{"formula": "trigonal InB3N4", "sg": "P3m1", "case": "(11-20) face, 4.1 Å film", "xc": "r2SCAN+SOC", "VBM depth below vacuum [eV]": 5.1}
{"formula": "monoclinic Ag5F3Br2", "sg": "C2/m", "case": "(100) face, 5.1 Å film", "xc": "r2SCAN", "VBM depth below vacuum [eV]": 6.3}
{"formula": "PdSeO3", "case": "2D slab", "xc": "HSE06", "remark": "doubtful: it relaxed to a cell whose proportions differ from the given one's by over 8%", "VBM depth below vacuum [eV]": 6.3}
{"formula": "tetragonal HgGeSb2", "sg": "I-42d", "case": "(110) face, 4.5 Å film", "xc": "PBEsol", "VBM depth below vacuum [eV]": 4.8}
{"formula": "rhombohedral Ga5N2As2Sb", "sg": "R3m", "case": "(11-20) face, 7.4 Å film", "xc": "r2SCAN", "VBM depth below vacuum [eV]": 5.1}
{"formula": "rhombohedral SrIn2P2", "sg": "R-3m", "case": "(11-20) face, 4.1 Å film", "xc": "SOGGA", "VBM depth below vacuum [eV]": 3.7}
{"formula": "FrZnBi", "sg": "P-6m2", "case": "(11-20) surface, 11.7 Å film", "xc": "r2SCAN", "VBM depth below vacuum [eV]": 3.4}
{"formula": "SnPt2Se6", "case": "2D slab", "xc": "HSE12s", "VBM depth below vacuum [eV]": 6.4}
{"formula": "monoclinic PdGeSe4", "sg": "P2/m", "case": "2D slab, 1 layer", "xc": "HSE06+D3(BJ)", "VBM depth below vacuum [eV]": 6.1}
{"formula": "orthorhombic RbHg2InTe4", "sg": "I222", "case": "(010) face, 13.2 Å film", "xc": "r2SCAN", "VBM depth below vacuum [eV]": 5.7}
{"formula": "Al2B3P4As", "sg": "R3m", "case": "(11-20) surface, 3.5 Å film", "xc": "HSE06", "VBM depth below vacuum [eV]": 5.8}
{"formula": "monoclinic BaSr5O6", "sg": "C2/m", "case": "(010) face, 5.5 Å film", "xc": "PBEsol", "VBM depth below vacuum [eV]": 2.8}
{"formula": "rhombohedral ordered Cd0.8Zn0.2S0.2Te0.8", "sg": "R3m", "case": "(11-20) face, 4.4 Å film", "xc": "HSE06", "VBM depth below vacuum [eV]": 6.0}
{"formula": "AsS2", "case": "2D slab", "xc": "vdW-DF2", "VBM depth below vacuum [eV]": 5.9}
{"formula": "tetragonal ordered In0.2Al0.8P0.2Sb0.8", "sg": "I-4", "case": "(100) face, 9.6 Å film", "xc": "HSE06", "VBM depth below vacuum [eV]": 5.2}
{"formula": "GeO2", "sg": "Pnma", "case": "(001) surface, 12.2 Å film", "xc": "PBEsol", "VBM depth below vacuum [eV]": 7.2}